We ran RPBE//rev-vdW-DF2 on splitting of chemisorbed Rh(CO) into a rhodium adatom and adsorbed CO on Rh(100) (remark: this method puts whole depositions too far uphill) and found that its reaction energy with each species adsorbed separately is -0.18 eV.
We ran rev-vdW-DF2 on the reaction acac* + O* → CH3C(O)CHC(CH2)O* + OH* on Ir(100) (acac: acetylacetonate) (remark: not checked against measurements) and found that its reaction energy with each species adsorbed separately is -0.58 eV.
When the reaction HCOOH* → HCO* + OH* on Ru(10-15) precovered with 5.9 C2H5 per nm² (1.35 nm² cell) is calculated with RPBE//rev-vdW-DF2 (remark: not checked against measurements; the layer rearranges into a higher form than its reference, and a lower one may exist; the layer rearranges into a lower form than its reference; the layer has a lower arrangement that the search missed; the search may have missed a lower arrangement of the layer), the reaction energy with each species adsorbed separately is -0.45 eV.